amorphous Ga₂O₃, O atom (bonded to 3 Ga; 3.93 Å from the defect) at an O vacancy (charge +2; the missing O was bonded to 3 Ga; nearest metals Ga at 2.2 Å, Ga at 2.5 Å, Ga at 2.5 Å, Ga at 3.0 Å and Ga at 3.6 Å); r2SCAN (remark: not checked against measurements; a learned potential made the glass; without the cell's charged background, about 0.2 eV higher per unit of positive charge; with the core hole its sign may differ); initial-state O 1s binding energy relative to the average for oxygen in the defect-free film: 0.02 eV; ΔE_B(O 1s, initial state) with respect to the same site in the defect-free cell: -0.07 eV
a-InGaZnO (In:Ga:Zn = 1:2:1), O atom (bonded to 1 In, 1 Ga and 1 Zn; 1.65 Å from the defect) at interstitial H (charge +1; as a hydroxyl; nearest metals Ga at 2.4 Å, Ga at 2.4 Å, Zn at 2.6 Å, Zn at 2.7 Å and In at 2.8 Å); r2SCAN (remark: not checked against measurements; a learned potential made the glass; without the cell's charged background, about 0.2 eV higher per unit of positive charge; with the core hole its sign may differ); initial-state O 1s binding energy relative to the average for oxygen in the defect-free film: 0.12 eV; ΔE_B(O 1s, initial state) with respect to the same site in the defect-free cell: 0.46 eV
amorphous InGaZnO₄ with a low mass density of 4.75 g cm⁻³, O atom (bonded to 1 In, 1 Ga and 1 Zn; 2.98 Å from the defect) at an O vacancy (charge +2; the missing O was bonded to 2 In and 1 Ga; nearest metals Ga at 2.1 Å, In at 2.3 Å, In at 3.2 Å, In at 3.2 Å and Zn at 4.0 Å); r2SCAN (remark: not checked against measurements; a learned potential made the glass; includes a lasting rearrangement of the glass; without the cell's charged background, about 0.2 eV higher per unit of positive charge; with the core hole its sign may differ); initial-state O 1s binding energy relative to the average for oxygen in the defect-free film: 0.35 eV; ΔE_B(O 1s, initial state) with respect to the same site in the defect-free cell: 0.38 eV
amorphous gallium zinc oxide with an atomic Ga:Zn ratio of 5:1, O atom (bonded to 2 Ga and 1 Zn; 3.98 Å from the defect) at an O vacancy (charge +2; the missing O was bonded to 2 Ga and 1 Zn; nearest metals Zn at 2.2 Å, Ga at 2.4 Å, Ga at 2.9 Å, Zn at 3.3 Å and Ga at 3.3 Å); r2SCAN (remark: not checked against measurements; a learned potential made the glass; includes a lasting rearrangement of the glass; without the cell's charged background, about 0.2 eV higher per unit of positive charge; with the core hole its sign may differ); initial-state O 1s binding energy relative to the average for oxygen in the defect-free film: -0.49 eV; ΔE_B(O 1s, initial state) with respect to the same site in the defect-free cell: 0.02 eV
a-InGaZnO (In:Ga:Zn = 2:3:1), O atom (bonded to 1 In, 1 Ga and 1 Zn; 3.05 Å from the defect) at interstitial H (charge -1; as a hydroxyl; nearest metals Ga at 2.6 Å, Ga at 2.6 Å, Ga at 2.8 Å, Ga at 3.4 Å and Zn at 3.4 Å); r2SCAN (remark: not checked against measurements; a learned potential made the glass; it may ionize in a larger cell; metals trap two of the electrons, and in HSE06 such forms are almost never as stable as charge +1; without the cell's charged background, about 0.2 eV higher per unit of positive charge; with the core hole its sign may differ); initial-state O 1s binding energy relative to the average for oxygen in the defect-free film: -0.25 eV; ΔE_B(O 1s, initial state) with respect to the same site in the defect-free cell: 0.07 eV
a-InGaZnO (In:Ga:Zn = 3:1:2), O atom (bonded to 1 In and 2 Ga; 2.70 Å from the defect) at an O vacancy (charge 0; the missing O was bonded to 4 In; nearest metals In at 2.0 Å, In at 2.1 Å, In at 2.2 Å, In at 2.6 Å and Ga at 3.5 Å); r2SCAN (remark: not checked against measurements; a learned potential made the glass; includes a lasting rearrangement of the glass; with the core hole its sign may differ); initial-state O 1s binding energy relative to the average for oxygen in the defect-free film: 0.31 eV; ΔE_B(O 1s, initial state) with respect to the same site in the defect-free cell: 0.19 eV
amorphous Ga-Zn oxide (Ga:Zn = 1:1), O atom (bonded to 1 Ga and 3 Zn; 3.14 Å from the defect) at an O vacancy with one H 2.2 Å away (charge -1; as H on metal; the missing O was bonded to 1 Ga and 3 Zn; the metals nearest to the vacant site are Zn at 1.5 Å, Zn at 1.9 Å, Zn at 2.1 Å, Ga at 2.3 Å and Ga at 3.4 Å); r2SCAN (remark: not checked against measurements; a learned potential made the glass; the structure isn't a minimum in HSE06; metals trap two of the electrons; without the cell's charged background, about 0.2 eV higher per unit of positive charge; with the core hole its sign may differ); initial-state O 1s binding energy relative to the average for oxygen in the defect-free film: -0.21 eV; ΔE_B(O 1s, initial state) with respect to the same site in the defect-free cell: -0.41 eV
amorphous In-Ga oxide (In:Ga = 1:5), O atom (bonded to 3 Ga; 2.71 Å from the defect) at an O vacancy holding one H (charge +1; as H on metal; the missing O was bonded to 4 Ga; nearest metals Ga at 1.9 Å, Ga at 2.1 Å, Ga at 2.5 Å, Ga at 2.7 Å and Ga at 3.0 Å); r2SCAN (remark: not checked against measurements; a learned potential made the glass; the structure isn't a minimum in HSE06; includes a lasting rearrangement of the glass; without the cell's charged background, about 0.2 eV higher per unit of positive charge; with the core hole its sign may differ); initial-state O 1s binding energy relative to the average for oxygen in the defect-free film: 0.19 eV; ΔE_B(O 1s, initial state) with respect to the same site in the defect-free cell: 0.00 eV
amorphous In-Ga oxide (In:Ga = 2:1), O atom (bonded to 4 In; to 3 In and 1 Ga without the defect; 2.64 Å from the defect) at an O vacancy (charge +2; the missing O was bonded to 4 In; nearest metals In at 2.2 Å, In at 2.3 Å, In at 2.3 Å, In at 2.5 Å and In at 3.6 Å); r2SCAN (remark: not checked against measurements; a learned potential made the glass; without the cell's charged background, about 0.2 eV higher per unit of positive charge; with the core hole its sign may differ); initial-state O 1s binding energy relative to the average for oxygen in the defect-free film: 0.17 eV; ΔE_B(O 1s, initial state) with respect to the same site in the defect-free cell: 0.25 eV
amorphous indium gallium oxide with an atomic In:Ga ratio of 1:1, O atom (bonded to 2 In and 1 Ga; 3.45 Å from the defect) at an O vacancy (charge +2; the missing O was bonded to 3 Ga; nearest metals Ga at 2.2 Å, Ga at 2.2 Å, Ga at 2.8 Å, Ga at 2.9 Å and Ga at 3.5 Å); r2SCAN (remark: not checked against measurements; a learned potential made the glass; without the cell's charged background, about 0.2 eV higher per unit of positive charge; with the core hole its sign may differ); initial-state O 1s binding energy relative to the average for oxygen in the defect-free film: 0.17 eV; ΔE_B(O 1s, initial state) with respect to the same site in the defect-free cell: 0.09 eV
a-InGaZnO (In:Ga:Zn = 10:1:1), O atom (bonded to 2 In, 1 Ga and 1 Zn; 3.29 Å from the defect) at an O vacancy holding one H (charge +1; as H on metal; the missing O was bonded to 3 In and 1 Ga; nearest metals Ga at 1.8 Å, In at 2.2 Å, In at 2.5 Å, In at 2.8 Å and In at 3.6 Å); r2SCAN (remark: not checked against measurements; a learned potential made the glass; the structure isn't a minimum in HSE06; without the cell's charged background, about 0.2 eV higher per unit of positive charge; with the core hole its sign may differ); initial-state O 1s binding energy relative to the average for oxygen in the defect-free film: 0.45 eV; ΔE_B(O 1s, initial state) with respect to the same site in the defect-free cell: -0.14 eV
amorphous In-Ga-Zn oxide (In:Ga:Zn = 1:1:2), O atom (bonded to 2 In and 2 Zn; 2.90 Å from the defect) at an O vacancy with one H 3.4 Å away (charge -1; as H on metal; the missing O was bonded to 1 Ga and 3 Zn; the metals nearest to the vacant site are Zn at 1.5 Å, Ga at 1.6 Å, Zn at 2.8 Å, Zn at 3.3 Å and Zn at 3.4 Å); r2SCAN (remark: not checked against measurements; a learned potential made the glass; metals trap two of the electrons, and in HSE06 such forms are almost never as stable as charge +1; without the cell's charged background, about 0.2 eV higher per unit of positive charge; with the core hole its sign may differ); initial-state O 1s binding energy relative to the average for oxygen in the defect-free film: 0.28 eV; ΔE_B(O 1s, initial state) with respect to the same site in the defect-free cell: 0.20 eV